Simulation summary

Calculations on an ordered monolayer of the thiol C12H23F3S (R-SH → RS* + ½ H2, R = 12,12,12-trifluorododecyl) on adsorbate-free Cu(111) surface with rev-vdW-DF2 (remark: not checked against measurements; without the metal adatoms that real thiolates bind; a small difference, which magnifies errors) yield a differential reaction energy per molecule from 3.04 to 3.64 molecules/nm² (negative = favorable) of -1.9 eV and a differential reaction energy per molecule from 3.64 to 4.55 molecules/nm² (negative = favorable) of -2.1 eV.